Computed values

Ru(0001) surface with a 1/4 ML p(2×2) oxygen adlayer in hcp hollow sites, reacted Br2 (split into 2 × Br (on Ru)), coverage 0.99 × 10¹⁴ cm⁻²
functional: r2SCAN on r2SCAN+rVV10 geometries
remark: other products may be lower
post-adsorption work function φ: 4.99 eV

bare NiAl(110), intact adsorbed CO, coverage 1.08 per nm²
functional: r2SCAN on r2SCAN+rVV10 geometries
post-adsorption work function φ: 4.92 eV

clean (010) face of orthorhombic NiSi (Pnma, shortest axis b), intact adsorbed SiH2(NMe2)2, coverage 0.89 × 10¹⁴ cm⁻²
functional: r2SCAN on r2SCAN+rVV10 geometries
remark: the thin slab distorts; the surface is metastable, as it has a lower form
post-adsorption work function φ: 3.40 eV

Mo(110) (clean surface), adsorbed product of the step SiMe3* → SiMe2* + Me* (earlier: SiMe3(NMe2) dissociates at its bond to NMe2), coverage 0.89 × 10¹⁴ cm⁻²
functional: r2SCAN on r2SCAN+rVV10 geometries
remark: the product may have lower forms
post-adsorption work function φ: 3.59 eV

W(110) (clean surface), reacted ZnEt2 (split into C2H5Zn (on W) and C2H5 (on W)), coverage 0.88 × 10¹⁴ cm⁻²
functional: r2SCAN on r2SCAN+rVV10 geometries
remark: other products may be lower
post-adsorption work function φ: 4.39 eV

Rh(111) (clean surface), reacted Cl2 (split into 2 × Cl (on Rh)), coverage 1.01 × 10¹⁴ cm⁻²
functional: r2SCAN on r2SCAN+rVV10 geometries
remark: other products may be lower
post-adsorption work function φ: 5.13 eV

Co(0001) (clean surface), reacted GaEt3 (split into C4H10Ga (on Co) and C2H5 (on Co)), coverage 1.19 × 10¹⁴ cm⁻²
functional: r2SCAN on r2SCAN+rVV10 geometries
remark: other products may be lower
post-adsorption work function φ: 4.13 eV

clean TiN(100) surface, intact adsorbed GaEt3, coverage 0.86 × 10¹⁴ cm⁻²
functional: r2SCAN on r2SCAN+rVV10 geometries
post-adsorption work function φ: 2.88 eV

clean, distorted cubic TaN(100) surface, reacted O2 (split into 2 × O (on Ta)), coverage 0.65 × 10¹⁴ cm⁻²
functional: r2SCAN on r2SCAN+rVV10 geometries
remark: the thin slab distorts; the surface is metastable, as it has a lower form; other products may be lower
post-adsorption work function φ: 4.03 eV

O-covered Ir(111) (0.25 ML, fcc sites, 2×2), reacted HfI4 (split into HfI3 (on Ir and O) and I (on Ir)), coverage 0.98 × 10¹⁴ cm⁻²
functional: r2SCAN on r2SCAN+rVV10 geometries
remark: other products may be lower
post-adsorption work function φ: 5.59 eV

clean RuAl(110) surface, intact adsorbed SO2, coverage 1.00 × 10¹⁴ cm⁻²
functional: r2SCAN on r2SCAN+rVV10 geometries
post-adsorption work function φ: 5.54 eV

bare CoSi2(111), ending in a Si-Co-Si trilayer, intact adsorbed N2H4, coverage 0.91 per nm²
functional: r2SCAN on r2SCAN+rVV10 geometries
post-adsorption work function φ: 4.63 eV

Cu(111) (clean surface), reacted SiMeCl3 (split into CH3Cl2Si (on Cu) and Cl (on Cu)), coverage 1.14 × 10¹⁴ cm⁻²
functional: r2SCAN on r2SCAN+rVV10 geometries
remark: other products may be lower
post-adsorption work function φ: 4.84 eV

clean C54 TiSi2(001) surface, intact adsorbed MgCp2, coverage 0.64 × 10¹⁴ cm⁻²
functional: r2SCAN on r2SCAN+rVV10 geometries
remark: the thin slab distorts; the surface is metastable, as it has a lower form; partly dissociated, with a bond stretched by over 18%
post-adsorption work function φ: 3.65 eV